Calculated properties

formula  system  theory  remark  result
hydroxylated (101) face of α-cristobalite SiO₂ with 4.9 OH nm⁻² present as single silanols  band of the bend of OH bonded to Si (mixed with the Si-O stretch of OH bonded to Si; motion of the slab's own bonds; the lower in wavenumber of 2 such; 3 modes per cell) at the reacting site after the step O-HfCl3* + glycol → O-HfCl2(OCH2CH2OH)* + HCl (earlier: HfCl4 binds at O-H and loses Cl as HCl), 1.6 nm² supercell  rev-vdW-DF2  such values missed their lab check in r2SCAN+rVV10; the product may have lower forms  harmonic wavenumber (intensity-weighted mean) 851 cm-1
β-Si3N4(0001) with 6.0 OH and 6.0 NH per nm²  band of the N-H stretch of weakly hydrogen-bonded NH bonded to two Si (one mode per cell) at the reacting site after the step O-H* + SiMe3(NMe2) → O-SiMe3* + HNMe2, 1.5 nm² cell  r2SCAN+rVV10  such values missed their lab check in r2SCAN+rVV10; the product may have lower forms  harmonic wavenumber 3530 cm-1; harmonic wavenumber with D in place of H 2578 cm-1
bare Mo(110)  band of the C-H stretch of CH2 bonded to two Mo and O (the lower in wavenumber of 2 such; one mode per cell) at the reacting site after the step OMe* → H2C=O* + H* (earlier: OMe is adsorbed alone), 1.1 nm² cell  PBEsol  such values missed their lab check in r2SCAN+rVV10; the product may have lower forms  harmonic wavenumber 2327 cm-1
clean Si(111) 2×2 adatom reconstruction  band of the bend of SiH bonded to two Cl and Si (the higher in wavenumber of 2 such; one mode per cell) at the reacting site after the step SiH2Cl2(g) → SiHCl2* + H* (at an adatom and the nearest rest atom (bare Si and bare Si)), 1.5 nm² supercell  PBEsol  the product may have lower forms  harmonic wavenumber 729 cm-1